{"compound": "CuZrN2", "space_group": "P3m1", "method": "DFT (r2SCAN)", "second-order elastic constant C13 [GPa]": 105.8, "second-order elastic constant C33 [GPa]": 333.2, "second-order elastic constant C44 [GPa]": 46.89, "VRH Poisson's ratio": 0.341, "speed of sound (longitudinal, polycrystalline) [km s⁻¹]": 6.688, "polycrystalline shear wave velocity [km s⁻¹]": 3.286}
{"compound": "intermetallic Ni7Ag2", "space_group": "No. 189", "method": "DFT-PBEsol", "second-order elastic constant C13 [GPa]": 105.0, "second-order elastic constant C33 [GPa]": 320.3, "second-order elastic constant C44 [GPa]": 17.17, "maximum spin magnetic moment on a single atom [μ_B]": 0.771, "VRH Poisson's ratio": 0.445}
{"compound": "iron manganese boride Fe2MnB2", "space_group": "No. 127", "method": "DFT (LDA)", "second-order elastic constant C13 [GPa]": 239.5, "second-order elastic constant C33 [GPa]": 302.7, "second-order elastic constant C44 [GPa]": 229.6, "maximum spin magnetic moment on a single atom [μ_B]": 1.288, "E_MAE (easy axis > 0) [meV/atom]": 0.004, "magneto-crystalline anisotropy energy (MAE) per volume (positive values favour an easy axis) [MJ/m³]": 0.085}
{"compound": "VPd5Si", "space_group": "P4/mmm", "system": "on the lattice of TiPd5Si", "method": "DFT-PBEsol", "second-order elastic constant C13 [GPa]": 138.7, "second-order elastic constant C33 [GPa]": 280.7, "second-order elastic constant C44 [GPa]": 82.18, "maximum spin magnetic moment on a single atom [μ_B]": 1.394, "VRH Poisson's ratio": 0.316, "speed of sound (longitudinal, polycrystalline) [km s⁻¹]": 5.436}